Computed values

With transition-state theory on r²SCAN+rVV10, we obtain for one HF molecule in compacted amorphous SiO2 (at one cell's bottleneck, in a ring of 10 Si and 10 O atoms, centred 1.9 Å from the nearest atom of the undisturbed glass, closest contact H to O 1.55 Å) (remark: not checked against measurements; the glass is a bond-switching model; a lower path may be missing; uncertain by an order of magnitude or more; a real film may be far more permeable) a log10 of the permeability in mol/(m s Pa) (that cell's, dilute gas, 200 °C) of -21.6, a log10 of the permeability in mol/(m s Pa) (that cell's, dilute gas, 400 °C) of -19.8 and a log10 of the permeability in mol/(m s Pa) (that cell's, dilute gas, 900 °C) of -17.8.
With r²SCAN+rVV10, we obtain for the etch step *MoBr3 + *Br → MoBr4(g) (the Mo is an adatom, and takes Br from the terrace) on Mo(110) + 0.9 Br nm⁻² (terrace) (1.12 nm² cell) (remark: not checked against measurements; the initial surface has a lower form) a reaction energy (to the adsorbed product in its lowest form found) of 0.17 eV.
With r²SCAN+rVV10, we obtain for a short-circuited Ru(0001)/Hf0.5Zr0.5O2(111)/Ru(0001) capacitor with a polar Pca2_1 film (6 cation planes thick, ordered alloy, hcp Ru strained to fit the film, abrupt single-domain model, polarization counted from cubic fluorite, with 1/2 F added for each outermost cation at its top interface, polarized away from the top interface) (remark: not checked against measurements) an out-of-plane zero-field polarization of the structure in the film's middle (counted from cubic fluorite) of 34.7 μC/cm², an electric displacement field in the film's middle of 35.6 μC/cm², an out-of-plane strain in the film's middle (relative to the bulk at the same in-plane lattice) of -0.1 % and a mean out-of-plane polar cation-anion offset in the bulk of 0.17 Å.
Calculations on AlMe2Cl adsorbed on hydroxylated MgO(111), with 13.1 bridging OH per nm² (coverage 1.09 per nm², intact) with r²SCAN+rVV10 (remark: not checked against measurements; counts from the monomer, though the vapour can be largely dimers) yield an adsorption energy (negative if bound) of -2.06 eV.
Calculations on an In atom (with a share of the trapped electrons; neighbours O at 2.11, 2.14, 2.32 and 2.47 Å; nearest metal Ga at 2.64 Å; 1.71 Å from the defect) at an O vacancy (charge 0; the missing O was bonded to 1 In and 2 Ga; nearest metals Ga at 1.6 Å, In at 1.7 Å, Ga at 2.5 Å, Zn at 3.0 Å and Ga at 3.5 Å) in amorphous InGaZnO4 of low density (5.53 g/cm³) with r2SCAN (remark: not checked against measurements; a learned potential made the glass; with the core hole its sign may differ) yield an initial-state In 1s binding-energy shift (relative to its element's mean in the defect-free film) of 0.24 eV and an initial-state In 1s binding-energy shift (relative to the same atom without the defect) of 0.29 eV.
Calculations on SiH(NMe2)3 adsorbed on Ru(0001), with a quarter layer of O in hcp hollows (2×2) (coverage 0.99 per nm², intact) with vdW-DF2 (remark: not checked against measurements; at best metastable, as a reacted form is lower in r2SCAN+rVV10) yield an adsorption energy (negative if bound) of -0.98 eV.
Calculations on the etch step CF4(g) → CF2 (on 1 N) + 2 F (each on 1 Si) (CF4 breaking its C-F bond) on β-Si3N4 (0001), clean surface (1.50 nm² cell) with rev-vdW-DF2//r²SCAN+rVV10 (remark: not checked against measurements; the surface is metastable, as it has a lower form) yield an activation barrier (from the adsorbed state) of 0.39 eV, a transition-state energy (relative to the separated reactants) of 0.16 eV, a reverse barrier of 4.87 eV and an overall barrier (largest rise from any state to a later one) of 0.39 eV.
With HSE06-D3(BJ) on r²SCAN+rVV10 geometries, we obtain for parallel bilayer InSe sliding from the AbbA BccB to the AbbA CaaC configuration (at -4% biaxial strain, sites lettered from the bottom, anions in capitals) (remark: not checked against measurements) a change in the electrostatic potential step (vacuum above minus below) of 16.5 mV and a switchable 2D polarization (half the magnitude of the change in the vertical dipole per area) of 0.073 pC/m.